| Compound | Symmetry | Case | Functional | Remark | Result |
|---|---|---|---|---|---|
| alpha-Al2O3 | R-3c | Si on Al's site next to interstitial H, net spin 1 μB at charge +1 and 0 μB at charge 0, in a metastable form at charge 0 | HISS | one charge is never the lowest (negative U) | configuration-coordinate difference ΔQ between the q = +1 and q = 0 equilibrium geometries 2.64 amu^½ Å; maximum ionic displacement between the +1 and 0 charge states 0.30 angstrom |
| 4H-SiC | - | vanadium substitutional on Si adjacent to a Si vacancy defect, at the h site of Si and the k site of Si, spin moment 1 μB in charge state -2 and 0 μB in charge state -3 | HISS | the spin is unsure; may be a broken-symmetry spin state | configuration-coordinate difference ΔQ between the q = -2 and q = -3 equilibrium geometries 0.81 amu^½ Å; maximum ionic displacement between the -2 and -3 charge states 0.08 angstrom |
| wurtzite AlN | P63mc | Mn on Al's site, net spin 4 μB at charge 0 and 5 μB at charge -1 | hybrid DFT (HSE06) | - | configuration-coordinate difference ΔQ between the q = 0 and q = -1 equilibrium geometries 1.20 amu^½ Å; maximum ionic displacement between the 0 and -1 charge states 0.20 angstrom |
| C | Fd-3m | vacancy of C next to a vacancy of C, net spin 1 μB at charge +1 and 2 μB at charge 0 | DD-r2SCAN | the spin is unsure | configuration-coordinate difference ΔQ between the q = +1 and q = 0 equilibrium geometries 0.37 amu^½ Å; maximum ionic displacement between the +1 and 0 charge states 0.04 angstrom |
| β-Si3N4 | - | P(Si)-P(Si) associate, total magnetization (μB): 0 for q = 0, 1 for q = -1 | hybrid DFT (HSE06) | it has rearranged away from the named sites; one charge is never the lowest (negative U) | configuration-coordinate difference ΔQ between the q = 0 and q = -1 equilibrium geometries 2.82 amu^½ Å; maximum ionic displacement between the 0 and -1 charge states 0.42 angstrom |
| anatase (TiO2) | - | Y(Ti), total magnetization (μB): 1 for q = 0, 0 for q = -1 | hybrid DFT (HSE06) | the same atoms are lower as another defect | configuration-coordinate difference ΔQ between the q = 0 and q = -1 equilibrium geometries 3.00 amu^½ Å; maximum ionic displacement between the 0 and -1 charge states 0.25 angstrom |
| Si interstitial near the SiO2/Si3N4 interface | - | 1.8 Å into the amorphous SiO2 from interface 1, bonded to 1 N + 2 O + 1 Si at charge +2, bonded to 2 O + 2 Si at charge 0 | hybrid DFT (HSE06) | one site in one model; a metastable level; includes a wider rearrangement of the stack; the defect moves or rebonds away from this site; not converged with the cell's size; this method missed its lab check; includes rebonding | configuration-coordinate difference ΔQ between the +2 and +1 charge states 23.9 amu^½ Å |
| Si-I | - | N(i)-O(i) associate, total magnetization (μB): 1 for q = 0, 0 for q = -1 | HISS | one charge is never the lowest (negative U) | configuration-coordinate difference ΔQ between the q = 0 and q = -1 equilibrium geometries 2.38 amu^½ Å; maximum ionic displacement between the 0 and -1 charge states 0.31 angstrom |
| α-quartz SiO2 | - | B(Si)-Ge(Si) associate, total magnetic moment 1 μB for q = -2 and 0 μB for q = -3, metastable configuration at q = -3 | DD-r2SCAN | one charge is never the lowest (negative U); the pair isn't bound at some charges; an unsure charge correction | configuration-coordinate difference ΔQ between the q = -2 and q = -3 equilibrium geometries 4.80 amu^½ Å; maximum ionic displacement between the -2 and -3 charge states 0.75 angstrom |
| monoclinic ZrO2 | P21/c | Cu on Zr's site, net spin 1 μB at charge 0 and 0 μB at charge -1 | DD-r2SCAN | the spin is unsure | configuration-coordinate difference ΔQ between the q = 0 and q = -1 equilibrium geometries 2.80 amu^½ Å; maximum ionic displacement between the 0 and -1 charge states 0.18 angstrom |
| wurtzite GaN | P63mc | Ge on Ga's site next to a vacancy of Ga, net spin 1 μB at charge -1 and 0 μB at charge -2 | DFT (r2SCAN) | - | configuration-coordinate difference ΔQ between the q = -1 and q = -2 equilibrium geometries 1.41 amu^½ Å; maximum ionic displacement between the -1 and -2 charge states 0.08 angstrom |
| rocksalt MgO | - | Sn(Mg), total magnetization (μB): 1 for q = +1, 0 for q = 0 | DD-r2SCAN | one charge is never the lowest (negative U) | configuration-coordinate difference ΔQ between the q = +1 and q = 0 equilibrium geometries 1.28 amu^½ Å; maximum ionic displacement between the +1 and 0 charge states 0.12 angstrom |
| bixbyite In2O3 | - | Zn(In)-H(i) associate, 6-coordinate In site, mean In–O bond length 2.19 Å, spin-only moments 1 μB (charge +1) and 0 μB (charge 0), charge 0 in a higher-lying local minimum | DD-r2SCAN | - | configuration-coordinate difference ΔQ between the q = +1 and q = 0 equilibrium geometries 3.35 amu^½ Å; maximum ionic displacement between the +1 and 0 charge states 0.27 angstrom |